Simulation summary

r²SCAN gives an isolated Cu solute atom in orthorhombic Pd₃S (Cmcm) (remark: it replaces Pd; with a chemical potential of -0.06 eV for the replaced atom) a heat of solution from its element of 0.13 eV.
r²SCAN gives a dilute Al solute in V3Au2 (I4/mmm) (remark: it replaces V; with a chemical potential of -0.09 eV for the replaced atom) a heat of solution from its element of -0.67 eV.
r²SCAN gives an isolated Cu solute atom in full-Heusler Co₂FeAl (remark: it replaces Co; with a chemical potential of -0.45 eV for the replaced atom) a heat of solution from its element of 0.04 eV.
r²SCAN predicts that an isolated Sn solute atom in orthorhombic BiTi₈O₇ (Cmmm) (remark: it replaces Bi; with a chemical potential of -0.05 eV for the replaced atom) has a heat of solution from its element of -0.89 eV.
r²SCAN gives a dilute Au solute in Ni2Si (Pnma) (remark: it replaces Si; with a chemical potential of -1.27 eV for the replaced atom) a heat of solution from its element of 1.05 eV.
r²SCAN predicts that a dilute Cu solute in NbRuP (Pnma) (remark: it replaces Ru; with a chemical potential of -0.57 eV for the replaced atom) has a heat of solution from its element of 0.77 eV.
r²SCAN predicts that a dilute Fe solute in Zr3GaC2 (P63/mmc) (remark: it replaces Ga; with a chemical potential of -0.84 eV for the replaced atom) has a heat of solution from its element of 1.56 eV.
r2SCAN+rVV10 predicts that a dilute La solute in rhombohedral Bi (R-3m) (remark: it replaces Bi) has a heat of solution from its element of -1.25 eV, a heat of solution at saturation of 1.41 eV and a change of volume of -4.3 Å³ per solute atom.
r²SCAN gives an isolated P solute atom in orthorhombic Sc₅Ge₄ (Pnma) (remark: it replaces Ge; with a chemical potential of -0.87 eV for the replaced atom) a heat of solution from its element of -2.33 eV.
r²SCAN predicts that an isolated Pd solute atom in L12 Cu₃Au (Pm-3m) (remark: it replaces Au; with a chemical potential of -0.17 eV for the replaced atom) has a heat of solution from its element of -0.48 eV.
r²SCAN predicts that an isolated Mn solute atom in D03 TaW₃ (remark: it replaces W; with a chemical potential of -0.03 eV for the replaced atom) has a heat of solution from its element of 0.75 eV.
r²SCAN gives an isolated Mo solute atom in NiAs-type PtBi (remark: it replaces Bi; with a chemical potential of -0.56 eV for the replaced atom) a heat of solution from its element of 1.34 eV.
r²SCAN predicts that an isolated Al solute atom in ζ-Mn₂N (remark: it replaces Mn; with a chemical potential of -0.04 eV for the replaced atom) has a heat of solution from its element of 0.01 eV.
r²SCAN gives an isolated Sn solute atom in L10-ordered MnGa (remark: it replaces Ga; with a chemical potential of -0.36 eV for the replaced atom) a heat of solution from its element of 0.48 eV.
r²SCAN predicts that a dilute N-on-C substitution (N_C) in trigonal Mo₂C (P-31m) (remark: with a chemical potential of -0.34 eV for the replaced atom) has a heat of solution from its element of -1.02 eV.
r²SCAN predicts that a dilute Y solute in Ta2Ge (Pnma) (remark: it replaces Ta; with a chemical potential of -0.15 eV for the replaced atom) has a heat of solution from its element of -0.56 eV.
r²SCAN predicts that an isolated Mo solute atom in cubic Ca₃Ag₈ (Im-3m) (remark: it replaces Ag; with a chemical potential of -0.1 eV for the replaced atom) has a heat of solution from its element of 2.28 eV.
r²SCAN predicts that an isolated Sn solute atom in D019 Co₃Pt (remark: it replaces Pt; with a chemical potential of -0.47 eV for the replaced atom) has a heat of solution from its element of 0.71 eV.
r²SCAN gives an isolated Pd solute atom in tetragonal YAg₂Si₂ (I4/mmm) (remark: it replaces Ag; with a chemical potential of -0.08 eV for the replaced atom) a heat of solution from its element of -1.52 eV.
r²SCAN predicts that an isolated P solute atom in orthorhombic Y₃Cu₄Ge₄ (Immm) (remark: it replaces Ge; with a chemical potential of -0.69 eV for the replaced atom) has a heat of solution from its element of -1.46 eV.
r²SCAN predicts that an isolated Au solute atom in hexagonal WRu₇ (P-6m2) (remark: it replaces Ru; with a chemical potential of -0.01 eV for the replaced atom) has a heat of solution from its element of 0.91 eV.
r²SCAN gives an isolated Al solute atom in rhombohedral Ni₃Rh₃S₈ (R-3m) (remark: it replaces Ni; with a chemical potential of -0.58 eV for the replaced atom) a heat of solution from its element of -2.26 eV.
r²SCAN predicts that an isolated Ta solute atom in hexagonal Cu₃Sn (P6₃/mmc) (remark: it replaces Cu; with a chemical potential of 0.0 eV for the replaced atom) has a heat of solution from its element of 1.12 eV.
r²SCAN predicts that an isolated Al solute atom in orthorhombic DyFeC₂ (Amm2) (remark: it replaces Fe; with a chemical potential of 0.0 eV for the replaced atom) has a heat of solution from its element of 0.47 eV.